DFT results

## YPd6Sb (P4/mmm), -2.4% uniaxial strain along [001]
DFT-r2SCAN results
density of electronic states g(E) within roughly 0.2 eV on either side of the Fermi level: 0.426 states/eV per atom
strain-induced change in total energy: 3.343 meV per atom
stress along the uniaxial loading direction (positive for tension): -2.601 GPa

## trigonal CuCo (P-3m1, no. 164)
DFT-PBEsol results
density of electronic states g(E) within roughly 0.2 eV on either side of the Fermi level: 0.752 states/eV per atom
electron spin polarization in an energy window around EF: -57.02 %
modulus of rigidity (Hill average): 82.07 GPa
VRH-averaged elastic modulus E: 216.3 GPa
elastic modulus C11: 349.1 GPa
elastic modulus C12: 149.6 GPa

## monoclinic Ge2Sn3C3 (Pm, no. 6), -0.75% uniaxial strain along [100]
DFT (LDA) results
density of electronic states g(E) within roughly 0.2 eV on either side of the Fermi level: 0.049 states/eV per atom

## A15 AuNb3
r²SCAN-L results
density of electronic states g(E) within roughly 0.2 eV on either side of the Fermi level: 1.499 states/eV per atom

## trigonal MoTa2S2Se4 (P3m1, no. 156)
r²SCAN+rVV10 results
density of electronic states g(E) within roughly 0.2 eV on either side of the Fermi level: 0.512 states/eV per atom

## rhombohedral BiSr3O6 (R-3, no. 148)
BLYP results
density of electronic states g(E) within roughly 0.2 eV on either side of the Fermi level: 1.332 states/eV per atom

## trigonal NbTaN2 (P-3m1, no. 164), -0.75% biaxial strain in the (11-20) plane
DFT-r2SCAN results
density of electronic states g(E) within roughly 0.2 eV on either side of the Fermi level: 0.261 states/eV per atom
average Fermi velocity: 4.475 10⁵ m/s
strain-induced change in total energy: 2.394 meV per atom
mean in-plane normal stress in the tension-positive convention: -4.586 GPa

## tetragonal Au3CoTi4 (P4/mmm, no. 123)
DFT-PBEsol results
density of electronic states g(E) within roughly 0.2 eV on either side of the Fermi level: 1.248 states/eV per atom
electron spin polarization in an energy window around EF: 4.69 %
maximum local spin moment: 0.471 Bohr magnetons